Calculated properties

α-alumina (R3̄c), pair made of Hf on the Al site and Ge on the Al site, charge -1, spin 1/2, about C3 symmetry, nucleus: Al with 6 O at 1.86 to 1.99 Å, 3.33 Å from the atom with the most spin | r²SCAN on HSE06 geometries | quadrupole coupling eQVzz/h of ²⁷Al 2.39 MHz | net spin on the atom (in its Voronoi cell) 0.009 electrons
polar o-ZrO₂ with 12.5% of the cations replaced by Ti, (111) epitaxial film, -2% biaxial strain, alloy modeled by one Zr₂₈Ti₄O₆₄ SQS, polarization reversal of 32 formula units along the lowest path found without constraints | LDA (remark: not checked against measurements) | switching barrier 16.6 meV per formula unit
ZnEt2 adsorbed on AlN(0001), with OH on three in four of the top Al atoms and H2O on the rest, molecular adsorption, coverage 1.00 nm⁻² | r²SCAN+rVV10 (remark: the slab has an unscreened polarization field; the surface is metastable, as it has a lower form) | deformation energy of the surface 0.66 eV | deformation energy of the adsorbate 0.88 eV | interaction energy of the deformed adsorbate and surface -2.35 eV | nonlocal dispersion term of the adsorption energy -0.41 eV
the reaction CH3NC(CH3)NCH* → CH3NC(CH3)N* + CH* on Al-terminated NiAl(100) | harmonic transition-state theory on r²SCAN+rVV10//rev-vdW-DF2 (remark: the same calculation in rev-vdW-DF2 missed its lab check on barriers) | log10 of the forward rate constant in s⁻¹ (200 °C) 6.6 | log10 of the forward rate constant in s⁻¹ (300 °C) 7.7 | log10 of the forward rate constant in s⁻¹ (400 °C) 8.5 | log10 of the backward rate constant in s⁻¹ (300 °C, per site at unit coverages) -5.5
rhenium (Re) (P6₃/mmc), suspended 0.74 nm diameter [0001]-oriented nanowire, 13 atoms in one repeat length | RPBE on rescaled r²SCAN geometries | largest atomic magnetic moment 0.22 μB | lowest atomic magnetic moment (negative if opposed to the largest) -0.07 μB | net sum of the atomic magnetic moments (per 13-atom cell) 1.40 μB
clean Si₀.₅Ge₀.₅(100) p(2x2) slab with tilted dimers, one impact of a neutral 35 eV Ar atom, incident along the normal, aimed at a point 0.1 Å from the highest Si atom, on a line that passes 0.10 Å from Si 0.9 Å below the top and 1.97 Å from Ge 3.1 Å below the top, slab at 0 K, at the moment of the greatest force on the projectile | PBEsol on r²SCAN geometries (remark: not checked against measurements; one trajectory, not a mean) | potential energy (relative to the slab at rest and the projectile far away) 16.28 eV
Al(C₂H₅)₂Cl* dissociating to Al(C₂H₅)₂* + Cl* on Al/Cu-terminated θ-CuAl₂(101) | r²SCAN+rVV10//rev-vdW-DF2 (remark: this method puts whole depositions too far uphill) | reaction energy (each species adsorbed separately) 0.14 eV
aluminum antimonide (AlSb) (F4̄3m), antimony vacancy in the core of the 30° Sb-core Shockley partial, Burgers vector 1/6⟨112⟩, line along ⟨110⟩, glide plane (111), core structure: glide set, with its core atoms paired along the line, one defect per 17.5 Å of line | HSE06 on r²SCAN geometries (remark: not checked against measurements; includes the potential of a charged line, which depends on the cell) | transition level above the bulk valence band (+1/-1, at the core) 0.39 eV